DFT results

formula & space group & method & result \\
\hline
Fe2Co2Al & #166 & r²SCAN+rVV10 & V/N 11.5 Å³/atom \\
Y2Pd2Ge & Immm & OFR2 & formation enthalpy -0.89 eV per atom \\